When the aqueous conversion of [Fe(NO3)(H2O)5]²⁺ (pentagonal bipyramidal, sextet, ligand bound by 2 O) to [Fe(NO3)(H2O)4]²⁺ (octahedral, sextet, ligand bound by 2 O) (balanced by liquid water; ligand, in any protonation state: nitrate) is calculated with LC-ωPBE-D3(BJ)/SMD//B3LYP-D4 with no outer waters (remark: not checked against measurements), the standard Gibbs energy change at 25 °C is 11.3 kJ/mol.
We ran B2GP-PLYP-D3(BJ)//ωB97X-D3(BJ) on gaseous Al(SiH3)Cl (name: chloro(silyl)aluminium) (remark: not checked against measurements) and found that its vertical ionization energy is 7.60 eV, its adiabatic ionization energy is 6.74 eV, its vertical electron affinity is 1.30 eV, its adiabatic electron affinity is 1.77 eV and its anion vertical detachment energy is 2.14 eV.
When the etch step (*O)SiF3 + CH3F(g) → *OCH3 + SiF4(g) (CH3F breaking the last Si-O back bond; once the site has reacted with 2 HF) on amorphous SiO<sub>2</sub> surface with a coverage of 4.1 OH/nm² (four-coordinate Si site, Si-F = 1.56/1.57/1.57 Å and Si-O = 1.60 Å in the initial state, 1.60 Å bond dissociates, 1.45 nm² periodic cell) is calculated with rev-vdW-DF2//r2SCAN+rVV10 (remark: r2SCAN+rVV10 missed its lab check on barriers; one patch of a glass that a learned potential made; one site of one small amorphous model; the surface is metastable, as it has a lower form), the activation barrier (from the adsorbed state) is 2.08 eV, the transition-state energy (relative to the separated reactants) is 1.75 eV, the reverse barrier (from the adsorbed products) is 1.94 eV and the overall barrier (largest rise from any state to a later one, desorption included) is 2.08 eV.
We ran HSE06 on r2SCAN+rVV10 geometries on ZrO<sub>2</sub>:Sm (Pca2₁, 12.5% cation-site substitution, 3.12% of O sites vacant for charge balance) (zero stress, single Zr<sub>28</sub>Sm<sub>4</sub>O<sub>62</sub> SQS, homogeneous polarization switching via the tetragonal phase) (remark: not checked against measurements; a more distorted form of the stress-free polar phase is lower; the tetragonal structure is distorted; the reversed state isn't stable) and found that its barrier to reach the tetragonal phase is 7.7 meV per formula unit.
When a single Ni adatom on Ta(110) is calculated with transition-state theory on r2SCAN+rVV10 (remark: this method missed its lab check on barriers), the rate per path of hopping in the easiest direction (25 °C) is 7900 s⁻¹, the rate per path of hopping in the easiest direction (100 °C) is 370000 s⁻¹, the rate per path of hopping in the easiest direction (250 °C) is 3.1e+07 s⁻¹ and the rate per path of hopping in the easiest direction (400 °C) is 3.5e+08 s⁻¹.
When the reaction HCOOH → O2CH* + H* (by O-H scission, opening one of the surface's Si-N bonds) on NH<sub>2</sub>/NH-terminated amorphous Si<sub>3</sub>N<sub>4</sub> (4.3 NH<sub>2</sub>/nm², 4.3 NH/nm²) (1.16 nm² periodic slab, gas held at 10 Pa) is calculated with transition-state theory on r2SCAN+rVV10 (remark: this method missed its lab check on sticking probabilities; its edge-sharing tetrahedra may be unusually reactive; one patch of a glass that a learned potential made; the saddle may be that of another motion; the slab has a lower form; with estimated vibrations), the log10 of the prefactor of the reaction from the adsorbed state in s⁻¹ (250 °C) is 13.5 and the log10 of the rate constant of the reaction from the adsorbed state in s⁻¹ (250 °C) is 9.1.
When the surface reaction CH<sub>3</sub>OH_ads → CH<sub>3</sub>_ads + OH_ads over Rh(211) is calculated with rev-vdW-DF2 (remark: not checked against measurements), the reaction energy (each species adsorbed separately) is -0.90 eV.
We ran LAK on r2SCAN geometries on an O atom (neighbours Ga at 1.94 Å (which has 3 O), Ga at 1.97 Å (5 O), In at 2.22 Å (6 O), In at 2.34 Å (5 O); 2.84 Å from the defect) at an O vacancy (charge +1; the missing O was bonded to 1 In and 2 Ga; nearest metals Ga at 1.5 Å, Ga at 2.5 Å, In at 2.6 Å, In at 3.4 Å and Ga at 3.6 Å) in amorphous In-Ga oxide (In:Ga = 1:5) (remark: a learned potential made the glass; this form is never the stable one in HSE06) and found that its net s spin on the atom (in its PAW sphere) is 0.008 electrons and its net p spin on the atom (in its PAW sphere) is 0.047 electrons.
We ran r2SCAN+rVV10 on the band of the symmetric N-H stretch of weakly hydrogen-bonded NH2 bonded to Al (6 modes per cell) at the reacting site before the step N-H* + MoO2Cl2 → N-MoO2Cl* + HCl on AlN(10-10) surface with each top-layer Al capped by one NH<sub>2</sub> and each top-layer N by one H (in-plane cell area of 0.9 nm²) and found that its mean length of the stretching bonds is 1.015 Å, its Cartesian force constant between the bond's two atoms (along the bond) is 40.4 eV/Å² and its hydrogen-bond length from H to N is 2.23 Å.
When gaseous C5F10O⁻ (doublet, anion of: perfluoro(3-methyl-2-butanone)) is calculated with ωB97X-D3(BJ), the shortest C-F bond length is 1.342 Å, the longest C-F bond length is 1.409 Å, the shortest C-C bond length is 1.495 Å, the longest C-C bond length is 1.560 Å and the C-O bond length is 1.286 Å.
When the (Va<sub>C</sub> + O<sub>C</sub>) complex in 4H-silicon carbide (ground-state configuration in each charge state) is calculated with DFT-HSE06 (remark: not checked against measurements), the change in formation energy at a hydrostatic volume change of -1.5% (charge +2, Fermi level at the valence band top) is -43 meV, the change in formation energy at a hydrostatic volume change of +1.5% (charge +2, Fermi level at the valence band top) is 31 meV, the change in formation energy at -2% biaxial strain in the (001) plane (charge +2, Fermi level at the valence band top) is -561 meV, the change in formation energy at +2% biaxial strain in the (001) plane (charge +2, Fermi level at the valence band top) is 699 meV, the change in formation energy at -1% strain under uniaxial stress along [100] in the most favourable orientation (charge +2, Fermi level at the valence band top) is -21 meV and the change in formation energy at +1% strain under uniaxial stress along [100] in the most favourable orientation (charge +2, Fermi level at the valence band top) is 137 meV.
We ran rev-vdW-DF2 on the reaction of adsorbed H<sub>2</sub> with adsorbed Cl to give adsorbed HCl and adsorbed H on the Al-terminated (110) surface of Al<sub>3</sub>Ta (remark: this method missed its lab check; the top lies below the separated reactants or products) and found that its activation barrier from the separately adsorbed reactants is 1.44 eV.
When W<sub>i</sub> in pentatungsten trisilicide (W<sub>5</sub>Si<sub>3</sub>) (I4/mcm) is calculated with DFT-r2SCAN (remark: not checked against measurements; its lowest form is W on Si's site plus Si interstitial; a lower path may exist), the migration volume (in the basal plane) is 1.7 Å³, the Vineyard attempt frequency (in the basal plane) is 4.7 THz and the magnitude of the saddle's imaginary frequency (in the basal plane) is 2.3 THz.
We ran LAK on r2SCAN geometries on an O atom (bonded to 1 In, 1 Ga and 1 Zn; 2.99 Å from the defect) at interstitial H (charge -1; as a hydroxyl; nearest metals Ga at 2.3 Å, Zn at 2.4 Å, Zn at 2.7 Å, Ga at 2.8 Å and In at 2.9 Å) in a-InGaZnO<sub>4</sub> (low density, 5.53 g/cc) (remark: such values missed their lab check; a learned potential made the glass; metals trap two of the electrons, and in HSE06 such forms are almost never as stable as charge +1) and found that its quadrupole coupling C_Q of ¹⁷O is 5.06 MHz.
We ran DFT-r2SCAN on an O atom (bonded to 1 In and 2 Ga at 1.83 to 2.12 Å) in amorphous ternary oxide containing indium and gallium in a mole ratio of 1 to 2 (defect-free, melt-quenched sample 1) (remark: such values missed their lab check; a learned potential made the glass) and found that its quadrupole coupling C_Q of ¹⁷O is 5.97 MHz and its field-gradient asymmetry η is 0.11.
When the band of the umbrella of CH3 bonded to C (one mode per cell) at the reacting site after the step EtSH → SEt* + H* (EtSH dissociates at a bond to H) on pristine Co(0001) slab (in-plane cell area of 0.8 nm²) is calculated with DFT-PBEsol (remark: such values missed their lab check in r2SCAN+rVV10; the product may have lower forms), the harmonic wavenumber is 1330 cm-1.
We ran HSE06 ΔSCF on r2SCAN geometries on As on Al's site in α-Al2O3 (R-3c) (charge 0, atom: O with 3 Al at 1.85 to 1.98 Å and 1 As at 2.14 Å, 2.1 Å from the defect) (remark: such values missed their lab check) and found that its core-level O 1s binding-energy shift (relative to the perfect crystal) is -0.32 eV.
We ran r2SCAN+rVV10//rev-vdW-DF2 on the surface reaction CH<sub>3</sub>NCH* → CH<sub>3</sub>NC* + H* on the Ni-terminated δ-Ni<sub>2</sub>Si(100) surface (axes b < a < c) (remark: not checked against measurements) and found that its reaction energy (each species adsorbed separately) is 0.24 eV.
We ran HSE06 on r2SCAN+rVV10 geometries on a free-standing (001) film of 8 cation layers cut from polar orthorhombic (Pca21) HfO2 (polar axis c, with 2 × (O replaced by 2 F) on each face per 26 Å² cell, faces named by its polarization as cut) (remark: not checked against measurements; the film left that phase as it relaxed, and what it became depends on the search; the k-mesh can miss a band edge) and found that its ionisation energy (polarization's positive face) is 8.55 eV, its ionisation energy (polarization's negative face) is 8.55 eV, its electron affinity (polarization's positive face) is 2.82 eV, its electron affinity (polarization's negative face) is 2.83 eV and its calculated band gap (counting any surface states) is 5.72 eV.
We ran dielectric-dependent r2SCAN hybrid on r2SCAN geometries on the perfect 60° dislocation in AlSb (F-43m) (Burgers vector 1/2⟨110⟩, line along ⟨110⟩, glide plane (111), core structure: glide set, with a 5/7 ring and a single period, dipole array with cores 21 Å apart) (remark: not checked against measurements) and found that its line energy (core and elastic parts, mean of the Al and Sb cores) is 0.844 eV/Å.
When N on O's site next to interstitial H in monoclinic ZrO2 (P21/c) (charge -1, spin 1/2, on the O site with 3 Zr at a mean 2.09 Å, about C1 symmetry, nucleus: Zr with 7 O at 2.03 to 2.28 Å, 3.35 Å from the atom with the most spin) is calculated with DFT-HSE06 (remark: hardly checked against measurements for such a metal; this charge is never the stable one; much of the isotropic part may be the PAW potential's error; the isotropic part is numerically unsure by about 3 MHz; the orbital term is left out, and may be large; the isotropic part lacks core polarization), the principal ⁹¹Zr hyperfine value (smallest in size) is 7.21 MHz, the principal ⁹¹Zr hyperfine value (middle in size) is 11.5 MHz and the principal ⁹¹Zr hyperfine value (largest in size) is 13.3 MHz.
When H<sub>i</sub> in TiAlN<sub>2</sub> (I4<sub>1</sub>/amd) (alternative low-energy site, H coordinated by 1 N, 0.90 Å from the nearest ideal N position) is calculated with DFT-r2SCAN (remark: rough, from a coarse k-mesh), the relaxation volume is 4.2 Å³.
When the initial uptake of SiH2Cl2 with no inhibitor on bare Ge(100), with buckled dimers (p(2×2)) versus amorphous Al2O3 with 7.2 OH per nm² (precursor at 10 Pa) is calculated with transition-state theory on HSE06-D3(BJ)//r2SCAN+rVV10 (no better than guessing on published processes) (remark: r2SCAN+rVV10 missed its lab check on sticking probabilities; first steps on ideal surfaces, not a film's selectivity; one patch of a glass that a learned potential made; the limits are for a further step that takes 1 s or no time; the slab has a lower form; this approach missed its lab check on selectivity; uptake on Al2O3 may be too high), the lower limit of log10 of the uptake rate on bare Ge over that on Al2O3 (400 °C) is -3.8, the lower limit of log10 of the uptake rate on bare Ge over that on Al2O3 (500 °C) is -5.1, the lower limit of log10 of the uptake rate on bare Ge over that on Al2O3 (600 °C) is -6.2, the upper limit of log10 of the uptake rate on bare Ge over that on Al2O3 (400 °C) is -2.1, the upper limit of log10 of the uptake rate on bare Ge over that on Al2O3 (500 °C) is -2.3 and the upper limit of log10 of the uptake rate on bare Ge over that on Al2O3 (600 °C) is -2.4.
We ran HSE06-D3(BJ)//r2SCAN+rVV10 on the reaction Si-H* + Hf(MeCp)2Me2 → Si-Me* + HfH(MeCp)2Me (Hf(MeCp)2Me2 = dimethylbis(methylcyclopentadienyl)hafnium) on silicon (100) surface, 2×1 dimer reconstruction, with one hydrogen atom on each dimer atom (A = 1.18 nm² per cell) (remark: not checked against measurements) and found that its reaction energy (from the separated reactants to the adsorbed products) is -0.87 eV, its reaction energy (from the separated reactants to the separated products) is -0.24 eV and its desorption energy of the gaseous product is 0.63 eV.
We ran DFT-PBEsol on anatase TiO2 with 2 Sc for Ti and 1 O vacancy in 12 formula units (lowest arrangement found, stress-free, space group P1) (remark: not checked against measurements) and found that its lowest zone-center optical phonon (35-atom cell, no LO-TO splitting) is 81 cm-1 and its highest zone-center optical phonon (35-atom cell, no LO-TO splitting) is 885 cm-1.
We ran CCSD(T)//ωB97X-D3(BJ) on the gas-phase dissociative ionization e⁻ + Ta(O)Me → TaMe⁺ + O + 2 e⁻ (remark: not checked against measurements; a large triples correction) and found that its thermochemical threshold energy at 0 K is 15.02 eV.
When an extra K atom in borophosphosilicate glass with three B and two P to 14 Si (charge +1, mean over cells) is calculated with DFT-r2SCAN (remark: the glass is a bond-switching model), the Bader charge of K (at the transition state of migration) is 0.89 e, the net spin moment (at the transition state of migration) is 0 μB, the distance from K to its nearest atom (at the transition state of migration) is 2.48 Å and the strain energy of the glass (at the transition state of migration) is 0.86 eV.
When Y<sub>2</sub>RhSi<sub>3</sub> (P6<sub>3</sub>/mmc) (r²SCAN geometry) is calculated with r2SCAN + Boltzmann transport with a constant mean free path (remark: this method missed its lab check), the apparent carrier density from the size of the mean Hall coefficient at 295 K is 0.789 ×10²² cm⁻³ and the Hall mobility at 295 K per nm of mean free path is 2.59 cm²/(V s).
We ran PBEsol + Boltzmann transport with a constant mean free path on Sc<sub>3</sub>P<sub>2</sub> (Pnma) (relaxed using the r2SCAN functional, b the shortest axis and c the longest) (remark: the same calculation in r2SCAN missed its lab check; the mean Hall coefficient's sign depends on the scattering that is assumed; so anisotropic that a polycrystal's value can lie far from the mean) and found that its ordinary weak-field Hall coefficient at 295 K (negative if electron-like) (field along a) is 0.724 ×10⁻¹⁰ m³/C, its ordinary weak-field Hall coefficient at 295 K (negative if electron-like) (field along b) is -2.83 ×10⁻¹⁰ m³/C, its ordinary weak-field Hall coefficient at 295 K (negative if electron-like) (field along c) is -2.77 ×10⁻¹⁰ m³/C and its ordinary weak-field Hall coefficient at 295 K (negative if electron-like) (averaged over directions) is -1.62 ×10⁻¹⁰ m³/C.
We ran DFT-r2SCAN on an O atom (neighbours In at 2.04 Å (which has 6 O), In at 2.14 Å (5 O), In at 2.15 Å (7 O); 3.4 Å from the defect) at an O vacancy (charge 0; the missing O was bonded to 1 In and 2 Ga; nearest metals Ga at 1.4 Å, Ga at 1.6 Å, In at 2.6 Å, In at 3.8 Å and In at 3.9 Å) in amorphous ternary oxide containing indium and gallium in a mole ratio of 1 to 1 (remark: not checked against measurements; a learned potential made the glass; with the core hole its sign may differ) and found that its initial-state O 1s binding-energy shift (relative to its element's mean in the defect-free film) is -0.39 eV and its initial-state O 1s binding-energy shift (relative to the same atom without the defect) is -0.44 eV.
We ran harmonic transition-state theory on optB88-vdW//rev-vdW-DF2 on the formation of SiH<sub>2</sub>N(C(CH<sub>3</sub>)(NCH(CH<sub>3</sub>)<sub>2</sub>))(CH(CH<sub>3</sub>)<sub>2</sub>)* and H* from SiH<sub>3</sub>N(C(CH<sub>3</sub>)(NCH(CH<sub>3</sub>)<sub>2</sub>))(CH(CH<sub>3</sub>)<sub>2</sub>)* on the CoSi<sub>2</sub>(111) surface terminated by Si atoms (remark: the same calculation in rev-vdW-DF2 missed its lab check on barriers) and found that its log10 of the forward rate constant in s⁻¹ (200 °C) is 6.3, its log10 of the forward rate constant in s⁻¹ (300 °C) is 7.3, its log10 of the forward rate constant in s⁻¹ (400 °C) is 8.0, its log10 of the backward rate constant in s⁻¹ (300 °C, per site at unit coverages) is -3.2 and its log10 of the reaction probability per collision from the gas (300 °C) is -2.8.
We ran LAK + Boltzmann transport with a constant relaxation time on BaNi<sub>2</sub>Si<sub>2</sub> (Cmcm) (relaxed using the r2SCAN functional, b the shortest axis and c the longest) (remark: the same calculation in r2SCAN missed its lab check on Hall coefficients for a constant mean free path; the mean Hall coefficient's sign depends on the scattering that is assumed) and found that its ordinary weak-field Hall coefficient at 295 K (negative if electron-like) (field along a) is 0.859 ×10⁻¹⁰ m³/C, its ordinary weak-field Hall coefficient at 295 K (negative if electron-like) (field along b) is 7.67 ×10⁻¹⁰ m³/C, its ordinary weak-field Hall coefficient at 295 K (negative if electron-like) (field along c) is -4.51 ×10⁻¹⁰ m³/C and its ordinary weak-field Hall coefficient at 295 K (negative if electron-like) (averaged over directions) is 1.34 ×10⁻¹⁰ m³/C.